First-principles data

When the (11-20) surface of Mg7In2 in P-31m (5.5 Å film) is calculated with r²SCAN, the average nearest-neighbor distance ⟨dNN⟩ is 2.903 Å, the vertical distance between the film's topmost and bottommost nuclei is 3.487 Å and the minimum interatomic distance is 2.874 Å.

We ran r²SCAN on the (110) surface of Nb5Se4 in I4/m, #87 (20.9 Å film) and found that its average nearest-neighbor distance ⟨dNN⟩ is 2.655 Å, its vertical distance between the film's topmost and bottommost nuclei is 18.84 Å and its minimum interatomic distance is 2.604 Å.

We ran r²SCAN on the (110) surface of Rb2Ni3S4 in Fmmm, #69 (7.5 Å film) and found that its average nearest-neighbor distance ⟨dNN⟩ is 2.412 Å, its vertical distance between the film's topmost and bottommost nuclei is 6.414 Å and its minimum interatomic distance is 2.076 Å.

When the (100) surface of CaPt2GeSi in P4/nmm, #129 (6.4 Å film) is calculated with r²SCAN, the average nearest-neighbor distance ⟨dNN⟩ is 2.551 Å, the vertical distance between the film's topmost and bottommost nuclei is 4.664 Å and the minimum interatomic distance is 2.326 Å.